Calculated properties

| compound | symmetry | system | theory | result |
|---|---|---|---|---|
| Mg2Sc2Ag3(0001) surface | R-3m, no. 166 | 21.3 Å thick | vdW-DF | work function Φ 3.14 eV |
| MnFe3N4 | I-42m, no. 121 | - | TASK | density of states within about 0.4 eV of the Fermi energy 0.711 states/eV per atom |
| Rh4PtAl5 | P4/mmm | neutral Rh vacancy (site 1 of 2), 40-atom cell | hybrid DFT (HSE06) | density of states within about 0.4 eV of the Fermi energy 0.239 states/eV per atom |
| Y2Ni2Te | P-6m2, no. 187 | - | SevenNet-0 (machine-learned potential) | single-crystal elastic constant C44 31.28 GPa; Poisson's ratio (Voigt–Reuss–Hill average) 0.329; longitudinal sound velocity vl (polycrystalline) 3.994 km s⁻¹; transverse sound velocity vt of the polycrystalline aggregate 2.017 km s⁻¹; Debye temperature from elastic constants 238.8 K |